Calculated properties

formula	space group	functional	ΔE_f [eV atom⁻¹]
orthorhombic TbTeI	Pmmn	r²SCAN+rVV10	-1.7
rhombohedral GaCu2CoSc4	R-3m	r2SCAN	-0.4
Sc2HfNi4Ge2Si2	Immm	r2SCAN	-0.8
orthorhombic In3RhMgSc	Pmma	r2SCAN	-0.5